Computed values

Crystal	Symmetry	Case	Method	Result
AgIrS2	R3m	on the lattice of KIrS2	r²SCAN	average nearest-neighbour interatomic distance 2.559 angstrom; Ag-site bond length averaged over the 16 nearest neighbours 3.537 angstrom
MgZnO2	R3m	+2% biaxial strain in the (0001) plane, other dimensions held	GGA-PBEsol	average nearest-neighbour interatomic distance 1.993 angstrom; shortest Mg nearest-neighbour distance 1.996 angstrom; largest Mg–ligand distance in the first coordination shell 1.999 angstrom
CuAgCoBr4	I-4	+3% uniaxial strain along [110], other dimensions held	HSE06	average nearest-neighbour interatomic distance 2.486 angstrom; shortest Ag nearest-neighbour distance 2.739 angstrom; largest Ag–ligand distance in the first coordination shell 2.745 angstrom
OSb2Sr5Te	P4/mmm	on the lattice of Ba5Sb2OTe	r²SCAN	average nearest-neighbour interatomic distance 3.120 angstrom; Sr-site bond distance averaged over the first neighbor shell 3.276 angstrom
WC-type niobium nitride	-	-3% biaxial strain in the (10-10) plane, other dimensions held	GGA-PBEsol	average nearest-neighbour interatomic distance 2.164 angstrom; shortest Nb nearest-neighbour distance 2.164 angstrom; largest Nb–ligand distance in the first coordination shell 2.179 angstrom
CoNiGeSi	Pmn21	on the lattice of IrNiGeSi	r²SCAN	average nearest-neighbour interatomic distance 2.356 angstrom; Co-site bond length averaged over the 10 nearest neighbours 2.605 angstrom
CoZr5	P4/mmm	on the lattice of Ti5Co	r²SCAN	average nearest-neighbour interatomic distance 2.720 angstrom; Zr-site bond distance averaged over the first neighbor shell 2.869 angstrom
Ga5Al3TeSe7	P3m1	-2.25% biaxial strain in the (0001) plane, other dimensions held	r²SCAN+D3(BJ)	average nearest-neighbour interatomic distance 2.442 angstrom; shortest Se nearest-neighbour distance 2.428 angstrom; largest Se–ligand distance in the first coordination shell 2.441 angstrom
AgF6Rb2Rh	Fm-3m	on the lattice of Cs2AgRhF6	r²SCAN	average nearest-neighbour interatomic distance 2.273 angstrom; Rb-site bond length averaged over the 12 nearest neighbours 3.134 angstrom
ScMn2Si2	I4/mmm	on the lattice of DyMn2Si2	GGA-PBEsol	average nearest-neighbour interatomic distance 2.471 angstrom; Sc-site bond length averaged over the 16 nearest neighbours 3.079 angstrom
Rb2K2BeAsP	R3m	-3% uniaxial strain along [11-20], other dimensions held	r²SCAN	average nearest-neighbour interatomic distance 2.809 angstrom; shortest P nearest-neighbour distance 1.975 angstrom; largest P–ligand distance in the first coordination shell 1.975 angstrom
Si7Sn	R3m	-3% biaxial strain in the (0001) plane, other dimensions held	r²SCAN	average nearest-neighbour interatomic distance 2.344 angstrom; shortest Sn nearest-neighbour distance 2.470 angstrom; largest Sn–ligand distance in the first coordination shell 2.556 angstrom
Ag8Ca2HgZn	P-6m2	on the lattice of Sr2Ag8ZnHg	GGA-PBEsol	average nearest-neighbour interatomic distance 2.837 angstrom; Ca-site bond length averaged over the 18 nearest neighbours 3.511 angstrom
Na (sodium)	Im-3m	-2.25% biaxial strain in the (111) plane, other dimensions held	r²SCAN	average nearest-neighbour interatomic distance 3.586 angstrom; shortest Na nearest-neighbour distance 3.586 angstrom; largest Na–ligand distance in the first coordination shell 3.659 angstrom
Be2P3SbSn2	C2	on the lattice of Be2Sn2P3As	HSE06	average nearest-neighbour interatomic distance 2.256 angstrom; Sb-site bond length averaged over the 2 nearest neighbours 2.372 angstrom
Ga5P4As	R3m	on the lattice of Ga5P4Sb	r²SCAN	average nearest-neighbour interatomic distance 2.409 angstrom; As-site bond length averaged over the 4 nearest neighbours 2.459 angstrom
GaIn4As3Bi2	R3m	on the lattice of GaIn4As3Sb2	r²SCAN	average nearest-neighbour interatomic distance 2.616 angstrom; Bi-site bond length averaged over the 4 nearest neighbours 2.781 angstrom
orthorhombic chromium monoboride	-	+2.4% shear strain between [100] and [010]	r²SCAN	average nearest-neighbour interatomic distance 1.954 angstrom; shortest Cr nearest-neighbour distance 2.139 angstrom; largest Cr–ligand distance in the first coordination shell 2.258 angstrom
RuSb2 (ruthenium diantimonide)	Pnnm	on the lattice of FeSb2	r²SCAN	average nearest-neighbour interatomic distance 2.556 angstrom; Ru-site bond length averaged over the 6 nearest neighbours 2.584 angstrom
AgInMgSn	P3m1	on the lattice of MgPdInSn	r²SCAN	average nearest-neighbour interatomic distance 2.735 angstrom; Ag-site bond length averaged over the 8 nearest neighbours 2.765 angstrom
Ge2O8TaY	I-4m2	on the lattice of ScGe2TaO8	r²SCAN	average nearest-neighbour interatomic distance 1.784 angstrom; Y-site bond length averaged over the 8 nearest neighbours 2.258 angstrom
Nb5Ta2Ti	I4/mmm	on the lattice of TiTa2W5	r²SCAN	average nearest-neighbour interatomic distance 2.766 angstrom; Nb-site bond length averaged over the 8 nearest neighbours 2.766 angstrom
AlLuO6W	P312	on the lattice of LaAlWO6	r²SCAN	average nearest-neighbour interatomic distance 1.990 angstrom; Lu-site bond length averaged over the 6 nearest neighbours 2.378 angstrom
NbRu2Ta2W	Cmmm	+3% uniaxial strain along [001], other dimensions held	r²SCAN	average nearest-neighbour interatomic distance 2.766 angstrom; shortest Ru nearest-neighbour distance 2.763 angstrom; largest Ru–ligand distance in the first coordination shell 3.283 angstrom
Rb4HClBr2	P2/m	on the lattice of K4HClBr2	HSE06	average nearest-neighbour interatomic distance 3.111 angstrom; Rb-site bond length averaged over the 6 nearest neighbours 3.202 angstrom
Pb3Te5Zn2	I-4m2	on the lattice of Zn2Hg3Te5	r²SCAN	average nearest-neighbour interatomic distance 2.698 angstrom; Pb-site bond length averaged over the 4 nearest neighbours 2.940 angstrom
Ag2RuBr6	Fm-3m	on the lattice of K2RuBr6	r²SCAN	average nearest-neighbour interatomic distance 2.741 angstrom; Ag-site bond length averaged over the 12 nearest neighbours 3.652 angstrom
Mg4S5Zn	R3m	on the lattice of Mg4ZnSe5	r²SCAN	average nearest-neighbour interatomic distance 2.528 angstrom; S-site bond length averaged over the 4 nearest neighbours 2.551 angstrom
Al3As5Ga2	R3m	on the lattice of Ga2Al3P5	r²SCAN	average nearest-neighbour interatomic distance 2.367 angstrom; As-site bond length averaged over the 4 nearest neighbours 2.368 angstrom
HgPbSTe	Pmm2	on the lattice of CdHgSTe	r²SCAN	average nearest-neighbour interatomic distance 2.639 angstrom; Pb-site bond length averaged over the 4 nearest neighbours 2.761 angstrom
AuCu	Pmma	-	r²SCAN	average nearest-neighbour interatomic distance 2.652 angstrom; lattice constant a 4.463 angstrom; b-axis lattice constant 2.883 angstrom; unit cell dimension c 4.513 angstrom; Cu-site bond length averaged over the 12 nearest neighbours 2.752 angstrom
wurtzite cadmium selenide	-	+1.5% uniaxial strain along [11-20], other dimensions held	r²SCAN	average nearest-neighbour interatomic distance 2.667 angstrom; shortest Se nearest-neighbour distance 2.667 angstrom; largest Se–ligand distance in the first coordination shell 2.672 angstrom